Computed values

When (dimethylamino)dimethyl(octyl)silane adsorbed on bare TiN(100) surface (1.78 nm² cell) is calculated with optB88-vdW//r²SCAN+rVV10 (remark: not checked against measurements; crowded by its periodic images), the molecular ΔE$_{ads}$ (negative for binding) is -1.92 eV. When (cyclopentadienyl)trimethoxohafnium adsorbed on a full inhibitor layer of butanethiol (bound by BuSH + OH* → C4H9S* + H2O; 3.3 per nm²), less one molecule per cell, on a-HfO$_{2}$ slab with 6.7 surface OH per nm² (1.19 nm² cell) is calculated with optB88-vdW//r²SCAN+rVV10 (remark: not checked against measurements; one patch of a glass that a learned potential made), the molecular ΔE$_{ads}$ (negative for binding) is -1.63 eV. We ran transition-state theory on rev-vdW-DF2//r²SCAN+rVV10 on the reaction Mo(cht)(CO)3 → Mo(cht)(CO)2* + CO* (Mo(cht)(CO)3 = tricarbonyl(cycloheptatriene)molybdenum) at a full inhibitor layer of ethanol (bound by EtOH → C2H5O* + ½ H2; 6.7 per nm²) on bare W(110) surface (1.48 nm² cell, gas at 10 Pa) (remark: not checked against measurements; a higher saddle may lie on the way; a spectator ligand has slipped on or left its metal; from a constrained structure, not a true saddle; other bonds change too; the inhibitors move aside, over an unknown barrier; the top is only an upper limit; the top may be a constrained point on the way into the layer; with estimated vibrations) and found that its common logarithm of the net per-site reaction rate in s⁻¹ at 150 °C, competition from other reactions ignored is -36.9, its common logarithm of the net per-site reaction rate in s⁻¹ at 250 °C, competition from other reactions ignored is -30.8 and its common logarithm of the net per-site reaction rate in s⁻¹ at 350 °C, competition from other reactions ignored is -26.6. When the reaction [C6H4FN]H* + Ru(EtCp)2 → [C6H4FN]Ru(EtCp)* + EtCpH (Ru(EtCp)2 = bis(ethylcyclopentadienyl)ruthenium) at a full inhibitor layer of FC6H4NH2 (bound by FC6H4NH2 → C6H5NF* + ½ H2; 2.5 per nm²) on bare Ru(0001) surface (1.57 nm² cell) is calculated with r²SCAN+rVV10, the TS bond length of the reacting H–C pair is 1.25 Å, the TS bond length of the reacting Ru–N pair is 2.05 Å, the TS bond length of the reacting N–H pair is 1.49 Å, the shortest of 5 reacting Ru–C distances in the TS geometry is 2.17 Å and the largest of 5 reacting Ru–C interatomic distances at the saddle point is 3.00 Å. We ran transition-state theory on r²SCAN+rVV10 on the reaction MoOCl4 → MoOCl3* + Cl* (opening one of the surface's Si-O bonds) on SiO$_{2}$ (amorphous, 4.1 surface F per nm²) (1.45 nm² cell, gas at 10 Pa) (remark: this method missed its lab check on sticking probabilities; a higher saddle may lie on the way; one patch of a glass that a learned potential made; the slab has a lower form; with estimated vibrations) and found that its log₁₀ of the Arrhenius prefactor for the surface reaction starting from the adsorbed state, in s⁻¹, at 250 °C is 12.2 and its log10[k(250 °C)/s⁻¹] for the adsorbed precursor state reacting is -0.2.